Calculated properties

## perovskite SrHfO3 with 1 Ga for Hf and 1 F for O in 8 formula units, lowest arrangement found, stress-free, space group P1, pseudocubic axes a ≤ b ≤ c
DFT (PBEsol) results
remark: not checked against measurements; includes local shifts around the defects
mean polar displacement of Hf along a: 0.001 Å
mean polar displacement of Hf along b: 0.005 Å
mean polar displacement of Hf along c: 0.021 Å
ionic polarization from formal charges: 1.2 μC/cm²